According to PET-OMat-S (machine-learned potential), SrMg2Au2Al2 in R-3m has a shear modulus (Hill average) of 24.60 GPa, a Young's modulus (Hill average) of 63.54 GPa, an elastic constant C11 of 112.6 GPa, an elastic constant C12 of 50.64 GPa, an elastic constant C13 of 25.69 GPa and an elastic constant C33 of 60.43 GPa.
At the SevenNet-l3i5 (machine-learned potential) level, Au2GaGe2 in Cmc2_1 shows a shear modulus (Hill average) of 10.86 GPa, a Young's modulus (Hill average) of 30.81 GPa, a Poisson's ratio (Hill average) of 0.419, a longitudinal speed of sound in a polycrystal of 2.876 km/s, a transverse speed of sound in a polycrystal of 1.073 km/s and an elastic Debye temperature of 130.5 K.
According to PET-OMat-S (machine-learned potential), Ba2PtNiO6 in Fm-3m has a shear modulus (Hill average) of 57.67 GPa, a Young's modulus (Hill average) of 149.0 GPa, a Poisson's ratio (Hill average) of 0.292, a longitudinal speed of sound in a polycrystal of 5.083 km/s, a transverse speed of sound in a polycrystal of 2.756 km/s and an elastic Debye temperature of 383.0 K.
At the PET-OMat-S (machine-learned potential) level, FePt2Mn in Pmmm (remark: not the ground state) shows a shear modulus (Hill average) of 80.94 GPa, a Young's modulus (Hill average) of 210.1 GPa, a Poisson's ratio (Hill average) of 0.298, a longitudinal speed of sound in a polycrystal of 4.422 km/s, a transverse speed of sound in a polycrystal of 2.372 km/s and an elastic Debye temperature of 323.7 K.
At the SevenNet-l3i5 (machine-learned potential) level, Ti4C3 in R-3m shows a shear modulus (Hill average) of 103.4 GPa, a Young's modulus (Hill average) of 261.1 GPa, an elastic constant C11 of 387.6 GPa, an elastic constant C12 of 99.06 GPa, an elastic constant C13 of 89.60 GPa and an elastic constant C33 of 322.8 GPa.
At the PET-OMat-S (machine-learned potential) level, Rb2LiAgBr2Cl2 in Pmm2 shows a shear modulus (Hill average) of 6.79 GPa, a Young's modulus (Hill average) of 17.97 GPa, a Poisson's ratio (Hill average) of 0.323, a longitudinal speed of sound in a polycrystal of 2.757 km/s, a transverse speed of sound in a polycrystal of 1.410 km/s and an elastic Debye temperature of 149.1 K.
At the MACE-MPA-0 (machine-learned potential) level, Sc3ZrPd2 in P4/mmm shows a shear modulus (Hill average) of 36.53 GPa, a Young's modulus (Hill average) of 95.85 GPa, an elastic constant C11 of 136.3 GPa, an elastic constant C12 of 52.98 GPa, an elastic constant C13 of 68.35 GPa and an elastic constant C33 of 113.3 GPa.
At the MACE-MPA-0 (machine-learned potential) level, Y4AuZn in P4/mmm shows a shear modulus (Hill average) of 25.29 GPa, a Young's modulus (Hill average) of 65.38 GPa, an elastic constant C11 of 86.12 GPa, an elastic constant C12 of 32.55 GPa, an elastic constant C13 of 40.62 GPa and an elastic constant C33 of 73.01 GPa.
According to PET-OMat-S (machine-learned potential), MnCo5Ga2 in I4/mmm has a shear modulus (Hill average) of 73.13 GPa, a Young's modulus (Hill average) of 190.5 GPa, an elastic constant C11 of 291.4 GPa, an elastic constant C12 of 47.34 GPa, an elastic constant C13 of 139.9 GPa and an elastic constant C33 of 210.1 GPa.
At the SevenNet-0 (machine-learned potential) level, Ti2V3Mo in R-3m (remark: doubtful: it relaxed to a cell whose proportions differ from the given one's by over 8%) shows a shear modulus (Hill average) of 32.54 GPa, a Young's modulus (Hill average) of 91.31 GPa, an elastic constant C11 of 190.2 GPa, an elastic constant C12 of 124.3 GPa, an elastic constant C13 of 141.9 GPa and an elastic constant C33 of 230.9 GPa.
According to SevenNet-0 (machine-learned potential), Mg3LuSc2N3O3 in C2/m has a shear modulus (Hill average) of 88.09 GPa, a Young's modulus (Hill average) of 224.0 GPa, a Poisson's ratio (Hill average) of 0.272, a longitudinal speed of sound in a polycrystal of 7.330 km/s, a transverse speed of sound in a polycrystal of 4.104 km/s and an elastic Debye temperature of 605.7 K.
At the rVV10 level, Rn in P6_3/mmc shows a shear modulus (Hill average) of 3.28 GPa, a Young's modulus (Hill average) of 8.48 GPa, an energy relative to the fcc structure of -0.05 meV/atom and a Poisson's ratio (Hill average) of 0.291.
At the MEAM (force field) level, Mn4Ni5 in I4/mmm (remark: not the ground state) shows a shear modulus (Hill average) of 60.19 GPa, a Young's modulus (Hill average) of 160.8 GPa, an elastic constant C11 of 251.0 GPa, an elastic constant C12 of 96.42 GPa, an elastic constant C13 of 137.8 GPa and an elastic constant C33 of 221.5 GPa.
According to PET-OMat-S (machine-learned potential), Ni6AgAl2 in Fmmm has a shear modulus (Hill average) of 59.48 GPa, a Young's modulus (Hill average) of 159.4 GPa, a Poisson's ratio (Hill average) of 0.340, a longitudinal speed of sound in a polycrystal of 5.582 km/s, a transverse speed of sound in a polycrystal of 2.747 km/s and an elastic Debye temperature of 400.8 K.
According to MACE-MPA-0 (machine-learned potential), Mg2ZnS2Se in Cmc21 has a shear modulus (Hill average) of 20.14 GPa, a Young's modulus (Hill average) of 53.73 GPa, a Poisson's ratio (Hill average) of 0.334, a longitudinal speed of sound in a polycrystal of 5.160 km/s, a transverse speed of sound in a polycrystal of 2.578 km/s and an elastic Debye temperature of 300.7 K.
At the MACE-MPA-0 (machine-learned potential) level, Pd12Ag3Sn in P4/mmm shows a shear modulus (Hill average) of 41.64 GPa, a Young's modulus (Hill average) of 112.8 GPa, an elastic constant C11 of 158.5 GPa, an elastic constant C12 of 111.0 GPa, an elastic constant C13 of 115.5 GPa and an elastic constant C33 of 156.1 GPa.
At the PET-OMat-S (machine-learned potential) level, MgMnCo2 in R-3m shows a shear modulus (Hill average) of 55.94 GPa, a Young's modulus (Hill average) of 146.2 GPa, a highest zone-centre vibration of the computed cell of 362.4 cm⁻¹, a Poisson's ratio (Hill average) of 0.307, a longitudinal speed of sound in a polycrystal of 5.453 km/s and a transverse speed of sound in a polycrystal of 2.878 km/s.
At the MACE-MPA-0 (machine-learned potential) level, AlGa2NAs2 in Imm2 (remark: doubtful: it relaxed to a cell whose proportions differ from the given one's by over 8%) shows a shear modulus (Hill average) of 31.50 GPa, a Young's modulus (Hill average) of 83.85 GPa, a Poisson's ratio (Hill average) of 0.331, a Vickers hardness (empirical estimate) of 4.756 GPa, a longitudinal speed of sound in a polycrystal of 5.025 km/s and a transverse speed of sound in a polycrystal of 2.525 km/s.
According to GGA-PBEsol, Rb2YBiS4 in P2/m has a shear modulus (Hill average) of 26.06 GPa, a Young's modulus (Hill average) of 65.36 GPa, a Poisson's ratio (Hill average) of 0.254, a longitudinal speed of sound in a polycrystal of 4.168 km/s and a transverse speed of sound in a polycrystal of 2.394 km/s.
At the MACE-MPA-0 (machine-learned potential) level, MgMn2B2 in I4/mmm shows a shear modulus (Hill average) of 66.74 GPa, a Young's modulus (Hill average) of 172.6 GPa, an elastic constant C11 of 180.4 GPa, an elastic constant C12 of 114.5 GPa, an elastic constant C13 of 95.99 GPa and an elastic constant C33 of 293.6 GPa.
At the GGA-PBEsol level, BaZn2As2 in P-3m1 shows a shear modulus (Hill average) of 29.76 GPa, a Young's modulus (Hill average) of 76.33 GPa, an elastic constant C11 of 111.7 GPa, an elastic constant C12 of 28.18 GPa and an elastic constant C13 of 32.96 GPa.
According to PET-OMat-S (machine-learned potential), Ba2VInAl2S8 in P-42m has a shear modulus (Hill average) of 15.84 GPa, a Young's modulus (Hill average) of 40.22 GPa, an elastic constant C11 of 50.49 GPa, an elastic constant C12 of 14.81 GPa, an elastic constant C13 of 14.20 GPa and an elastic constant C33 of 79.01 GPa.
At the PET-OMat-S (machine-learned potential) level, Cu2FeAlO4 in P-3m1 shows a shear modulus (Hill average) of 72.57 GPa, a Young's modulus (Hill average) of 186.7 GPa, an elastic constant C11 of 265.4 GPa, an elastic constant C12 of 44.64 GPa, an elastic constant C13 of 66.54 GPa and an elastic constant C33 of 477.5 GPa.
According to PET-MAD-S 1.6 (machine-learned potential), AuMg5Ga4 in R-3m has a shear modulus (Hill average) of 22.22 GPa, a Young's modulus (Hill average) of 58.72 GPa, an elastic constant C11 of 71.12 GPa, an elastic constant C12 of 42.68 GPa, an elastic constant C13 of 37.74 GPa and an elastic constant C33 of 126.8 GPa.